Computed values

[BEEF-vdW] H3SBr (No. 160), uniaxial strain ε = +1.5% along [1-100] (remark: doubtful: it relaxed to a cell whose proportions differ from the given one's by over 8%): E_strained − E_unstrained = 0.187 meV atom⁻¹, uniaxial stress σ (positive in tension) = 0.168 GPa
[HSE06] D03-ordered Fe3Al: mean atomic volume = 13 Å3/atom
[vdW-DF2] AgCuS (No. 194), in the unit cell of NaCuS (remark: without LO-TO splitting): highest optical phonon frequency at Γ = 153 cm^-1
[PBEsol] TaCo2P2 (P-3m1) (remark: without LO-TO splitting): highest optical phonon frequency at Γ = 448 cm^-1
[PBEsol] Ga4In (C2/m): lowest optical-branch frequency at the BZ center (negative for an imaginary mode) = 52.66 cm^-1, e-ph coupling constant = 1.141, mean free path le of conduction electrons at 300 K = 5.107 nm
[HSE06] B3As2Sb (No. 44) (remark: doubtful: it includes the strain energy of another functional's geometry): E_f = 0.1 eV/atom
[r2SCAN] La2IrTe (No. 166): E_f = -1.3 eV/atom
[r2SCAN] YScGe2O7 (C2), -2.4% biaxial strain in the (001) plane, other dimensions held: E_strained − E_unstrained = 15.43 meV atom⁻¹, ⟨σ∥⟩ (tension positive) = -8.147 GPa
[r2SCAN] LaGa6Zn (No. 123): electronic DOS in a window of about ±0.2 eV centered on the Fermi energy = 0.309 states/eV per atom
[PET-OMat-S (machine-learned potential)] Cs2Rb2NaLi3S4 (No. 42): bulk modulus = 20 GPa
[PBEsol] VCuN (No. 129), pressurized to 12 GPa: mean atomic volume = 9 Å3/atom
[vdW-DF3-opt2] Ti2TaMoNb2C6 (No. 5): electronic DOS in a window of about ±0.4 eV centered on the Fermi energy = 0.351 states/eV per atom
[r²SCAN+rVV10] Si3Ge2Sn (No. 119): E_f = 0.1 eV/atom
[r2SCAN] HfV3B8 (No. 191): electrical resistivity at 300 K = 11 micro-ohm cm
[r2SCAN] CaGe (No. 63), (001) plane strained biaxially by -1.5%: electronic DOS in a window of about ±0.2 eV centered on the Fermi energy = 0.350 states/eV per atom, ⟨vF⟩ = 4.054 10⁵ m/s, E_strained − E_unstrained = 4.020 meV atom⁻¹, ⟨σ∥⟩ (tension positive) = -1.816 GPa
[r2SCAN] YCuOSe (No. 129), pressurized to 5 GPa: static relative permittivity = 16
[PBEsol] CoAg2Cu (P4/mmm): net magnetization = 0.4 μB per atom
[HSE06] InAl3P2As2 (No. 25): calculated band gap = 2.0 eV
[r2SCAN] Cd4ZnS4Te (I-4m2): harmonic mean of the directional hole effective masses = 0.553 mₑ
[PBEsol] Sc2SbBi (P63/mmc), at 2 GPa (remark: without LO-TO splitting): highest optical phonon frequency at Γ = 254 cm^-1
[LDA] cubic antiperovskite Sr3SnO: lowest optical-branch frequency at the BZ center (negative for an imaginary mode) = 85.14 cm^-1
[SevenNet-0 (machine-learned potential)] InAl3AsSb3 (No. 160), in the unit cell of InAl3PSb3 (remark: without LO-TO splitting): highest optical phonon frequency at Γ = 310 cm^-1
[r2SCAN] LaCu4Pd (No. 216): D_calc = 8.992 g cm⁻³, mean nearest-neighbour distance = 2.657 Å, a-axis lattice constant = 7.173 Å, Cu-site bond length averaged over the 6 nearest neighbours = 2.536 Å
[HSE06] KAgSbCl6 (No. 5): E_f = -1.0 eV/atom
[PBEsol] Cs2TlGaSe6 (No. 8): mean atomic volume = 32 Å3/atom
[PBEsol+D3(BJ)] AuNO2F6 (No. 10): E_f = -0.8 eV/atom
[rev-vdW-DF2] Ta3Nb3S4 (No. 38): calculated band gap = 0.0 eV
[rev-vdW-DF2] AlHfZn4 (No. 191): electronic DOS in a window of about ±0.2 eV centered on the Fermi energy = 0.266 states/eV per atom
[AM05] Ti5Ir (No. 65) (remark: doubtful: it includes the strain energy of another functional's geometry): E_f = -0.3 eV/atom
[PBEsol] Na2Li2TiO4 (No. 12) (remark: without LO-TO splitting): highest optical phonon frequency at Γ = 641 cm^-1
[r²SCAN+rVV10] Ge3S4Te2 (P3m1): E_f = -0.2 eV/atom
[LDA] V2Sn (No. 139), pressurized to 3 GPa: calculated band gap = 0.0 eV